Ga8TeSe5S2 (P3m1) / HSE06+D3(BJ) / calculated largest eigenvalue gap in the neighborhood of the Fermi level: 1.250 eV / calculated E$_{gap}$ (HOMO-LUMO): 1.250 eV
ordered Sc$_{0.75}$Ga$_{0.25}$N (No. 47) / hybrid DFT (HSE06) / calculated largest eigenvalue gap in the neighborhood of the Fermi level: 1.466 eV / calculated E$_{gap}$ (HOMO-LUMO): 1.466 eV
ordered AgInSe$_{1.5}$Te$_{0.5}$ (No. 5) / DFT (r2SCAN) / calculated largest eigenvalue gap in the neighborhood of the Fermi level: 0.423 eV / calculated E$_{gap}$ (HOMO-LUMO): 0.423 eV
Sn$_{3}$GeO$_{5}$ (No. 4) / hybrid DFT (HSE06) / calculated largest eigenvalue gap in the neighborhood of the Fermi level: 2.394 eV / calculated E$_{gap}$ (HOMO-LUMO): 2.394 eV
TiGeSe$_{6}$ (No. 2), $\mathrm{Zr_{Ti}}$, 1/4 substitution / HSE06+D3(BJ) / calculated largest eigenvalue gap in the neighborhood of the Fermi level: 0.750 eV / calculated E$_{gap}$ (HOMO-LUMO): 0.750 eV
Ge3Si (R3m) / r2SCAN+rVV10 / calculated largest eigenvalue gap in the neighborhood of the Fermi level: 0.670 eV / calculated E$_{gap}$ (HOMO-LUMO): 0.670 eV
NaScAs$_{2}$O$_{7}$ (No. 5) / hybrid DFT (HSE06) / calculated largest eigenvalue gap in the neighborhood of the Fermi level: 5.930 eV / calculated E$_{gap}$ (HOMO-LUMO): 5.930 eV
BiSb$_{5}$Te$_{9}$ (No. 156), $\mathrm{V_{Te}}$[0] (site 1 of 9), 45-atom simulation cell / PBE0 / calculated largest eigenvalue gap in the neighborhood of the Fermi level: 0.787 eV / calculated E$_{gap}$ (HOMO-LUMO): 0.787 eV
NbSe$_{2}$Cl$_{2}$ (No. 2) / rVV10 / calculated largest eigenvalue gap in the neighborhood of the Fermi level: 0.824 eV / calculated E$_{gap}$ (HOMO-LUMO): 0.824 eV
HfSn$_{2}$S$_{2}$Se$_{4}$, 2D sheet / DFT (PBEsol) / calculated largest eigenvalue gap in the neighborhood of the Fermi level: 0.271 eV / calculated E$_{gap}$ (HOMO-LUMO): 0.271 eV
In2Ga2Al3P7 (P1), neutral In-on-Ga antisite (site 2 of 2), 28-atom cell / hybrid DFT (HSE06) / calculated largest eigenvalue gap in the neighborhood of the Fermi level: 2.212 eV / calculated E$_{gap}$ (HOMO-LUMO): 2.212 eV
Y2MnSe4 (I41/amd), Ga substituting for Mn, 1 in 4 / hybrid DFT (HSE06) (remark: doubtful: the moment doesn't fit the electron count, so bands are partly filled on this k-mesh) / calculated largest eigenvalue gap in the neighborhood of the Fermi level: 0.813 eV / calculated E$_{gap}$ (HOMO-LUMO): 0.000 eV / total magnetic moment per cell: 14.5 Bohr magnetons / highest spin magnetic moment among all atomic sites: 4.516 Bohr magnetons